Computed values

PbHf2ZrO7 (P2_1/m)
functional: hybrid DFT (HSE06)
calculated VBM–CBM gap: 4.30 eV

BaSbO3 (R-3)
functional: SevenNet-0 (machine-learned potential)
enthalpy of formation: -2.07 eV per atom

Ba5Co5O14 (P-3m1), C atom occupying an O lattice site (C_O) (site 1 of 3), 1 out of 14
functional: DFT (r2SCAN)
a-axis lattice constant: 5.674 Å
c-axis length: 11.93 Å
avg. dopant–NN distance: 1.567 Å
volume change per atom: 1.631 %

Mn2FeB2 (P4/mbm), (101) slab, 9.0 Å thick
functional: HISS
remark: doubtful: it includes the strain energy of another functional's geometry
γ_surf: 2.49 J m⁻²